Calculated properties

N12 predicts that Cd1 Sn3 Te4 (R-3m) (remark: doubtful: it includes the strain energy of another functional's geometry) has a formation enthalpy of -0.24 eV atom⁻¹.